pristine tungsten (110) substrate, surface W atom (bonded to 10 W, and to Cl of the adsorbate; level with the adsorbate-free surface's top heavy atom; one of 4 alike) beside the adsorbed product of the step BCl3 → BCl2* + Cl*, surface concentration Γ = 0.88 nm⁻² / r2SCAN+rVV10 (remark: the product may have lower forms) / minimum W–W bond length 2.69 Å / upper end of the W–W bond-length range 3.20 Å / interatomic distance of the W-Cl bond (substrate to adsorbate) 2.57 Å